Simulation summary

| formula | space group | case | functional | result |
|---|---|---|---|---|
| Hf$_2$GeSiO$_8$ | I-4, No. 82 | - | SevenNet-0 (machine-learned potential) | minimum optical phonon frequency ω$_{min}$ at the Γ point (imaginary modes negative) 119.3 1/cm |
| LaAgO$_3$ | Pm-3m, No. 221 | - | r2SCAN | cell volume per atom 13 Å³/atom |
| carbon | - | ultrathin sheet, in-plane uniaxial ε = -0.5%, ⊥ shortest lattice translation | PW91 | minimum optical phonon frequency ω$_{min}$ at the Γ point (imaginary modes negative) 813.9 1/cm |
| HfTa$_2$NbC$_4$ | R3m, No. 160 | - | PET-MAD-S 1.6 (machine-learned potential) | formation energy per atom -0.8 eV atom⁻¹ |
| ordered RuGe$_{0.75}$Si$_{0.25}$ | R3, No. 146 | - | PBE | G$_{VRH}$ 85.42 GPa; Young's modulus (Voigt–Reuss–Hill average) 221.5 GPa; C$_{11}$ 317.6 GPa; C$_{12}$ 124.0 GPa; C$_{13}$ 101.5 GPa; C$_{33}$ 344.8 GPa |
| Co$_3$Pt$_2$Cu$_3$ | P4mm, No. 99 | under +5.4% shear between [001] and [110] | AM05 | calculated band-gap energy 0.0 eV |
| Na$_2$BiSbO$_4$ | P1, No. 1 | - | MACE-MPA-0+D3(BJ) (machine-learned potential) | formation energy per atom -1.7 eV atom⁻¹ |
| ZrV$_3$Si$_4$ | Pm, No. 6 | - | PBE | formation energy per atom -0.5 eV atom⁻¹ |